DFT results

SiMe3Cl adsorbed on α-quartz SiO2(0001) with 9.7 geminal silanols per nm², 0.70 intact molecules per nm²; rev-vdW-DF2//r²SCAN+rVV10 (remark: the same calculation in r2SCAN+rVV10 missed its lab check); energy of adsorption, negative when adsorption is favorable -0.32 eV